Computed values

HfRh6Zn5 (Cmmm) by DFT (r2SCAN) -> elastic constant (C44) 105 GPa, elastic constant (C55) 99.9 GPa, elastic constant (C66) 56.7 GPa
Na3Fe(PO4)2 (C2/c) by r²SCAN+U -> elastic constant (C44) 50.4 GPa, elastic constant (C55) 34.0 GPa, elastic constant (C66) 50.1 GPa, elastic constant (C15) 18.4 GPa, elastic constant (C25) -2.4 GPa, elastic constant (C35) 4.7 GPa
Cu2HfS3 (C2/m) by DFT (r2SCAN) -> elastic constant (C46) 1.2 GPa
β-iron monoboride by DFT (r2SCAN) -> elastic constant (C44) 190 GPa, elastic constant (C55) 155 GPa, elastic constant (C66) 194 GPa